DFT results

We ran M06 on Al₂B₆N₅P₃ (P3m1) and found that its calculated minimum vertical band gap is 2.791 eV.